Calculated properties

We ran DFT-LDA on substitutional Br on the S site (Br_S) in monoclinic Mg₃S₂Se (C2/m, #12) (+2% biaxial strain in the (112̄0) plane (cubic {110}), 1 in 8 substituted) and found that its substitution energy is 1.50 eV.
We ran MACE-MPA-0 (machine-learned potential) on substitutional Cu on the Pt site (Cu_Pt) (site 2 of 3) in trigonal Pt₃NiAl₆ (P3m1, #156) (1 in every 9 substituted) and found that its substitution energy is 1.87 eV.
When substitutional Zn on the Al site (Zn_Al) (next to 9 Al, 2 Mo and 3 Ru) in orthorhombic MoRuAl₄ (Cmmm, #65) (1 in every 24 substituted) is calculated with MACE-MPA-0 (machine-learned potential), the substitution energy is 0.92 eV.
We ran PBE+D3(BJ) on As substituting for Te in skippenite (Bi2Se2Te) (R-3m) (1 in 7) and found that its substitution energy is 1.22 eV.
We ran PBE+rVV10L on Sb substituting for Te (next to 3 W) in WMoTe4 (P-6m2) (1 in 16) (remark: doubtful: it includes the strain energy of another functional's geometry) and found that its substitution energy is 1.17 eV.
When substitutional Sb on the Se site (Sb_Se) (site 3 of 4) in trigonal Hf₂ZrS₂Se₄ (P3m1, #156) (1 in every 16 substituted) is calculated with DFT-LDA (remark: doubtful: it includes the strain energy of another functional's geometry), the substitution energy is 2.28 eV.
When Ge substituting for In in Ag6InSn (P4/mmm) (1 in 4) is calculated with DFT (PBE) (remark: doubtful: it includes the strain energy of another functional's geometry), the substitution energy is 0.59 eV.
We ran DFT (PBEsol) on substitutional vanadium on the Sn site in rhombohedral Sc₂ZnSnO₆ (R3, #146) (1 in every 4 substituted) (remark: doubtful) and found that its substitution energy is -1.92 eV.
We ran PBE+D3(BJ) on substitutional Cd on the Li site (Cd_Li) (next to 4 Bi and 4 Li) in cubic Li₃Bi (1 in every 24 substituted) (remark: doubtful: it includes the strain energy of another functional's geometry) and found that its substitution energy is 1.55 eV.
When substitutional N on the O site (N_O) (site 3 of 8) in monoclinic ordered Sn₀.₅Si₀.₅O₂ (P2₁, #4) (1 in every 16 substituted) is calculated with DFT (PBEsol), the substitution energy is 5.23 eV.
We ran DFT (r2SCAN) on substitutional Pt on the Rh site (Pt_Rh) in tetragonal YRh₂Si₂ (I4/mmm, #139) (1 in every 10 substituted) and found that its substitution energy is 0.17 eV.
We ran DFT-LDA on Bi substituting for Mo (site 1 of 2) in MoN (P63/mmc) (1 in 16) and found that its substitution energy is 6.60 eV.